In2Ga2AsSb3 [No. 156], (11-20) face, 6.6 Å film
functional: HSE
computed minimum vertical band gap: 1.126 eV

CoAuSn4 [No. 123]
functional: MACE-MPA-0 (machine-learned potential)
K_0: 78 GPa

Pt4SSe5Te2 [No. 1], neutral vacant Pt site (Va_Pt) (site 1 of 4), 24-atom cell, from the pure elements
functional: rVV10
energy of formation: 2.44 eV

LaCo2SiP [No. 107]
functional: GGA-PBEsol
magnetic moment: 0.22 Bohr magnetons per atom

Ti2FeIr2PdZnGa [No. 24]
functional: HISS
magnetic moment: 0.23 Bohr magnetons per atom

Co2Pt [No. 141], (001) face, 21.9 Å film
functional: GGA-PBEsol
magnetic moment: 1.32 Bohr magnetons per atom

MgCrO4 [C2/m], neutral Mg vacancy (site 2 of 2), 24-atom cell, from the pure elements
functional: r²SCAN
energy of formation: 9.82 eV

Ge2SeTe [No. 26]
functional: rev-vdW-DF2
computed minimum vertical band gap: 0.519 eV

chalcopyrite CuGaSe2 [I-42d], (110) surface, 7.9 Å film
functional: PBEsol+D3
γ_surf: 0.70 J/m2

VPtB [No. 63], (100) face, 9.3 Å film
functional: r²SCAN+SOC
remark: doubtful: it includes the strain energy of another functional's geometry
γ_surf: 2.94 J/m2

Au3Cu2 [P-3m1]
functional: EAM (force field)
average volume per atom: 15.9 Å^3/atom

ZrSSe [Pmn21], sheet, 2 layers
functional: rVV10
remark: doubtful
ionization potential (IP): 6.00 eV

AlGaBi2V4O16 [No. 1]
functional: GGA-PBEsol
average volume per atom: 11.3 Å^3/atom

MgAg2GeSe4 [No. 82]
functional: TASK
computed minimum vertical band gap: 1.500 eV

Mg2Sc3Ni2, (110) film, about 11 Å thick (on the ordered crystal's own axes)
functional: GGA-PBEsol
computed energy gap: 0.00 eV

Cs2Li3Br5 [No. 12], substitutional Se on the Br site (Se_Br) (4-fold site), 1 in 15
functional: r²SCAN
substitution energy E_sub: 2.75 eV

CsRb4F5 [No. 12], (100) face, 11.6 Å film
functional: HSE
ionization potential (IP): 6.47 eV

WMo3S2Te6 [No. 8]
functional: r²SCAN+rVV10
lattice parameter a: 28.52 Å
unit cell dimension b: 3.440 Å
cell length c: 5.952 Å

BaCa3La2Nb2O12 [No. 6]
functional: SCAN+rVV10
remark: doubtful
electron effective mass m*: 1.03 m_0

Hf2TaRu [No. 123], (110) face, 11.3 Å film
functional: HSE
work function: 4.33 eV

cubic InAs [No. 216], substitutional Re on the In site (Re_In), 3.7% Re
functional: vdW-DF-cx
remark: doubtful
net spin magnetic moment per cell: 0.500 μ_B
highest spin moment of any atom: 0.225 μ_B

VGe2 [No. 180]
functional: r²SCAN
E_f: -0.13 eV atom⁻¹

AgCu4 [No. 129]
functional: GGA-PBEsol
average volume per atom: 12.4 Å^3/atom

spinel HgCr2Se4, neutral vacant Se site (Va_Se), 28-atom cell
functional: r²SCAN
average outward breathing displacement of the defect's nearest neighbours: -0.404 Å
maximum atomic displacement in the host lattice: 1.762 Å

In3GaTeSe3, isolated sheet
functional: HSE
remark: doubtful: it includes the strain energy of another functional's geometry
mixing enthalpy ΔH_mix with respect to In3GaSe4 and In3GaTe4 in the same 2D structure: 10.12 meV atom⁻¹

Al8P5Bi2As [No. 6]
functional: r²SCAN
electron effective mass m*: 0.25 m_0

orthorhombic NiGe, (110) face, 8.7 Å film
functional: GGA-PBEsol
electronic DOS in a window of about ±0.2 eV centered on the Fermi energy: 0.456 states/eV per atom

Hg3CdSeSTe2 [No. 6]
functional: Stillinger-Weber (force field)
Hill-averaged shear modulus G_H: 18.22 GPa
Young's modulus (Voigt–Reuss–Hill average): 48.51 GPa
largest normal-mode wavenumber at the simulation cell's Brillouin-zone center: 338.9 1/cm
enthalpy of mixing ΔH_mix from the R3m end members Hg3CdSe2Te2 and Hg3CdS2Te2: 0.065 meV atom⁻¹
Hill-averaged Poisson ratio: 0.331
longitudinal sound speed in the polycrystalline material: 3.102 km/s

zinc-blende CdS
functional: PBEsol+D3(BJ)
Hill-averaged shear modulus G_H: 16.39 GPa
Young's modulus (Voigt–Reuss–Hill average): 45.47 GPa
C11: 79.75 GPa
C12: 61.05 GPa
C44: 23.86 GPa
Hill-averaged Poisson ratio: 0.387
measured: CdS (P63mc): Poisson's ratio = 0.38; CdS (hexagonal, P63mc): shear modulus = 15 GPa (293 K, polycrystal average from single-crystal data), Young's modulus = 42 GPa (polycrystal, 293 K)

SrLaAu3 [Cmcm], (001) surface, 6.9 Å film
functional: r²SCAN+rVV10
electronic DOS in a window of about ±0.2 eV centered on the Fermi energy: 0.732 states/eV per atom

Mg4RhCu3 [No. 123], neutral Mg antisite on the Cu site (Mg_Cu) (site 3 of 3), 32-atom cell, from the pure elements
functional: r²SCAN+SOC
remark: doubtful: it includes the strain energy of another functional's geometry
energy of formation: 0.59 eV

Ag7PdAl [Imm2]
functional: r²SCAN
avg. distance from Ag to its 12 NNs: 2.876 Å